{"formula": "tetragonal stannous oxide", "sg": "P4/nmm", "case": "K(i) migration, q = +1", "xc": "DFT-r2SCAN", "migration barrier in the (0 0 1) plane [eV]": 0.48, "upper limit on E_mig for 3D diffusion [eV]": 1.46}
{"formula": "As2CaO6", "sg": "P-31m", "case": "As(i)", "xc": "DFT-HSE06", "transition level ε(0/-1) measured from the VBM [eV]": 5.06, "transition level ε(0/-1) measured down from the CBM [eV]": 0.65}
{"formula": "cubic diamond (carbon)", "case": "Al(C)–V(C) complex", "xc": "DFT-r2SCAN", "transition level ε(+1/0) measured from the VBM [eV]": 0.31, "transition level ε(0/-1) measured from the VBM [eV]": 1.00, "transition level ε(-1/-2) measured from the VBM [eV]": 2.41}
{"formula": "titanium tin sulfide (TiSnS4)", "sg": "C2/m", "xc": "r2SCAN+rVV10", "energy cost of exfoliation per unit area (ΔE_exf) [meV/Å^2]": 17.5, "layer exfoliation energy (ΔE_exf) [meV per atom]": 64, "exfoliation energy from a more stable stacking [meV/Å^2]": 17.8}
{"formula": "B2 CdHo", "case": "(100) surface plane, outermost layer Ho, subsurface Cd and, on the other side, outermost layer Cd, subsurface Ho", "xc": "DFT-r2SCAN", "average surface energy of the two slab faces [J m-2]": 1.28, "mean tensile surface stress τ (in-plane average) [N/m]": 1.2}
{"formula": "LN-type zinc tin trioxide", "case": "F(O), under the most favorable growth conditions for the defect", "xc": "r2SCAN with HSE06 band edges", "energy of formation for net charge +1 with the electron chemical potential at the VBM [eV]": -2.63, "energy of formation for net charge 0 with the electron chemical potential at the VBM [eV]": 0.50}
{"formula": "corundum (aluminium oxide)", "case": "Cl(O)–V(O) complex", "xc": "DFT-HSE06", "remark": "shallow levels aren't counted", "highest stable charge state [e]": 3}
{"formula": "ordered LiTa0.5Nb0.5O3", "sg": "R3", "case": "N(O), 9b site (0.05, 0.7, 0.28), under growth conditions most favorable to the defect", "xc": "r2SCAN with HSE06 band edges", "energy of defect formation with the Fermi level at the gap centre [eV]": 2.25}
{"formula": "CsAgHfTe3", "sg": "P21/m", "case": "Sr on Ag's site, in the growth that favours it most", "xc": "r2SCAN+rVV10 with HSE06 band edges", "energy of formation for net charge +1 with the electron chemical potential at the VBM [eV]": 1.86, "energy of formation for net charge 0 with the electron chemical potential at the VBM [eV]": 2.59}
{"formula": "Sr3AlP3", "sg": "Cmce", "case": "Li on Sr's site, site 8f at 0 0.17 0.15", "xc": "r2SCAN+rVV10 with HSE06 band edges", "remark": "further charges may be stable", "full width at half maximum of the emission band at 300 K for electron capture at charge 0 [eV]": 0.32}
{"formula": "NP-LaPtSn", "case": "(101) surface plane, outermost layer La, subsurface LaPt", "xc": "DFT-r2SCAN", "workfunction [eV]": 2.82}
{"formula": "ordered Mg0.5Hg0.5SnAs2", "sg": "I-4", "case": "Mn(Sn), 2b site (0, 0, 0.5)", "xc": "r2SCAN+rVV10 with HSE06 band edges", "remark": "further charges may be stable", "transition level ε(0/-1) measured from the VBM [eV]": 0.04, "transition level ε(0/-1) measured down from the CBM [eV]": 0.41}